Calculated properties

At the DFT (PBEsol) level, Ni2Au3Ca (space group P6/mmm, No. 191) (fixed BaAu3Ni2 cell) shows a magnetic moment per atom of 0.06 Bohr magnetons per atom.